[transition-state theory on optB88-vdW//r2SCAN+rVV10] Si(110):H with one Si–H bond per top-layer atom, RuO4 adsorbed, A = 1.25 nm², P = 10 Pa (remark: not checked against measurements; a lower, reacted state exists; an electron probably moves on adsorption): log10 of the equilibrium fractional coverage by the intact molecule, ignoring reactions (250 °C) = -7.7